First-principles data

| Compound | System | Method | Remark | Result |
|---|---|---|---|---|
| perovskite KNbO3 | (111) film at +2% biaxial strain, space group Cm | r²SCAN+rVV10 | not checked against measurements | effective coordination number (ECN) of niobium 5; Δr$_{max}$(Nb) from the ideal site 0.22 Å; Δr$_{max}$(O) from the ideal site 0.02 Å |
| HfO$_{2}$ in the tetragonal P42/nmc phase with 6.25% calcium and 12.5% niobium substitution on the cation sublattice | σ = 0, single SQS configuration, Hf$_{26}$Nb$_{4}$Ca$_{2}$O$_{64}$ | r²SCAN+rVV10 | the tetragonal cell is distorted, and is tetragonal only on average | effective CN of Nb 5.2; mean bond length around Nb 1.963 Å; effective CN of Hf 6.3; mean bond length around Hf 2.120 Å; effective CN of Ca 7.3; mean bond length around Ca 2.334 Å |